Calculated properties

Formula	Symmetry	Case	Functional	Remark	Result
trigonal Si₂CGe	#156	-	DFT (r2SCAN)	-	density of states within about 0.2 eV of the Fermi level 0.215 states/eV per atom; mean Fermi velocity 5.330 10⁵ m/s
orthorhombic titanium monosilicide(100)	#65	t_film = 3.7 Å	DFT (PBE)	doubtful	density of states within about 0.2 eV of the Fermi level 1.070 states/eV per atom